compound  space group  method  remark  formation energy [eV per atom]
SrLa2ZrO6  R3  SevenNet-l3i5 (machine-learned potential)  -  -3.30
In2GaAlSe4  C2  DFT-PBEsol  -  -0.48
ZnIn2GeN4  I-42m  PET-MAD-S 1.6+D3(BJ) (machine-learned potential)  -  -0.25
Ga2Al4P3Sb3  P-4m2  DFT-r2SCAN  -  -0.38
Ti3MoC3N  Amm2  SevenNet-l3i5 (machine-learned potential)  -  -0.91
ScAgSe2  C2/m  DFT (LDA)  doubtful: it includes the strain energy of another functional's geometry  -1.03
V2GaC  R3m  LAK  doubtful: it includes the strain energy of another functional's geometry  -0.55
magnesium tetraphosphide  P21/c  DFT-HSE06  -  -0.39
SnZrBr6  R-3  AM05  -  -1.18
Ta2VCN2  Cm  SG4  -  -0.93
NaBe4P3  R-3m  DFT-PBEsol  -  -0.34
Sr2EuAl  P4mm  DFT-PBEsol  -  -0.09
SrAgPt2Sn  I-4m2  SCAN  -  -0.68
Mg2BiN  R-3m  DFT-HSE06  -  -0.54
HfPtSSe3  Pm  HSE06+D3(BJ)  -  -0.97
TaMoGa  I4mm  DFT-HSE06  -  -0.25
Ti3In  Pm-3m  r2SCAN+rVV10  doubtful: it includes the strain energy of another functional's geometry  -0.18
Zn2PSe4  I-42m  MS1  doubtful: it includes the strain energy of another functional's geometry  -0.23
ordered Sn0.5Ge0.125Si0.375  R3m  MS2  -  0.21
Sc2GaC  R3m  DFT-PBEsol  -  -0.55
NiNbP2  P63/mmc  vdW-DF2  -  -0.55
MgCd2Zn2O5  R3m  DFT-r2SCAN  -  -1.64
Zr2Zn3Ge  Pmm2  WC  -  -0.49
ordered In0.8Al0.2As  R3m  DFT (LDA)  doubtful: it includes the strain energy of another functional's geometry  -0.23